Calculated properties

- monoclinic CoFeNiPd (P2/m), (001) biaxial strain, ε = +0.5%: CHGNet 0.3.0 (machine-learned potential) strain energy 0.453 meV atom⁻¹, mean in-plane stress (negative in compression) 1.190 GPa